Calculated properties

crystal  space group  system  theory  result
trigonal La6Al14Sn18Ge2Sb19  P-3m1  -  r²SCAN  density 5.11 g/cm³; signed distance to the hull of all other phases (positive above) 38 meV/atom; atomisation energy per atom 3.59 eV per atom; density of states at the Fermi energy 0.10 per eV per atom
hexagonal barium titanium oxide  P63/mmc  (11-21) face  r²SCAN  surface formation energy 1.3 J/m^2
tetragonal TlLaGa4I8  I-4  -  r2SCAN+rVV10  E_form -0.7 eV per atom
RbB4N4  P-6m2  -  r2SCAN+rVV10  reflectance contrast between polarisations at 1550 nm 85 points